[DFT (r2SCAN)] MgMnV2O6 (space group P1, triclinic): maximum magnetic moment on an individual atom = 3.83 μ_B, magnetization = 0.81 T, energetic preference for ferromagnetism over the lowest-lying alternative ordering = 3.6 meV per magnetic atom
[DFT (r2SCAN)] BaTlPb (space group P3m1, trigonal): E_f = -0.56 eV/atom